| Formula | Symmetry | Case | Functional | Work function [eV] |
|---|---|---|---|---|
| ThRu2Be2 (1 3 3) surface | Fddd, No. 70 | - | r2SCAN meta-GGA | 3.95 |
| Ni2Ga2Al (11-20) surface | P-3m1, No. 164 | spin polarisation off | r2SCAN meta-GGA | 4.79 |
| Cd2Al2C | R-3m | (0001) surface | r2SCAN meta-GGA | 4.20 |
| Ti2Nb4N3Cl4F2 (0 0 1) surface | C2/m, No. 12 | - | r²SCAN+D4 | 4.00 |